PET-OMat-S (machine-learned potential) predicts that La2CoMnO6 (Fm-3m, cubic) has a lowest optical phonon at the zone centre (negative if imaginary) of -197.3 cm⁻¹.
GFN1-xTB (tight binding) predicts that InGaN2 (P3m1) (at 2 GPa) has a lowest optical phonon at the zone centre (negative if imaginary) of 77.59 cm⁻¹.
PBE predicts that Ag2S (Pn-3m, cubic) has a lowest optical phonon at the zone centre (negative if imaginary) of 25.99 cm⁻¹.
MACE-MPA-0 (machine-learned potential) gives Hf4VCr2N7 (C2/m, monoclinic) a lowest optical phonon at the zone centre (negative if imaginary) of 100.1 cm⁻¹.
LDA predicts that Li2BiH5 (I4/m) (remark: doubtful: the cell's symmetry or starting geometry may have kept it from a lower structure) has a lowest optical phonon at the zone centre (negative if imaginary) of -2095 cm⁻¹.
PBEsol predicts that MgSnN2 (R-3m) has a lowest optical phonon at the zone centre (negative if imaginary) of 189.9 cm⁻¹, a mean electronic relative permittivity of 6.661, a long-wavelength refractive index (mean over directions) of 2.581 and a birefringence (extraordinary less ordinary index) of -0.200.
EAM (force field) gives Zr2PtAg (P4/mmm, tetragonal) (in the Zr2PtCu lattice) a lowest optical phonon at the zone centre (negative if imaginary) of 118.8 cm⁻¹.
SevenNet-l3i5 (machine-learned potential) gives IrNi3Si8 (P4/mmm, tetragonal) (remark: doubtful: it relaxed to a cell whose proportions differ from the given one's by over 8%) a lowest optical phonon at the zone centre (negative if imaginary) of 62.07 cm⁻¹.
PBEsol predicts that a sheet of ZrS2 (biaxial in-plane strain ε = -1.5%) has a lowest optical phonon at the zone centre (negative if imaginary) of 108.1 cm⁻¹.
PBEsol predicts that 2H-GaSb (-1.2% uniaxial strain parallel to [11-20]) has a lowest optical phonon at the zone centre (negative if imaginary) of 36.65 cm⁻¹.
MACE-MPA-0 (machine-learned potential) predicts that Sc3AlN4 (Pmmm) (+1.5% biaxial strain in the (100) plane) has a lowest optical phonon at the zone centre (negative if imaginary) of -166.3 cm⁻¹.
PET-OMat-S (machine-learned potential) predicts that Cu2In2S3Se (C2) has a lowest optical phonon at the zone centre (negative if imaginary) of 62.26 cm⁻¹.
MACE-MPA-0 (machine-learned potential) predicts that isoferroplatinum (Pt3Fe) (remark: not the ground state) has a lowest optical phonon at the zone centre (negative if imaginary) of 116.1 cm⁻¹.
PW91 predicts that fluorite MgF2 (Fm-3m) has a lowest optical phonon at the zone centre (negative if imaginary) of 233.0 cm⁻¹.
MACE-MPA-0 (machine-learned potential) gives Pt2PdNiSi4 (Pm, monoclinic) a lowest optical phonon at the zone centre (negative if imaginary) of 62.64 cm⁻¹.
MACE-MPA-0 (machine-learned potential) gives Fe2GaP (P21, monoclinic) a lowest optical phonon at the zone centre (negative if imaginary) of 117.4 cm⁻¹.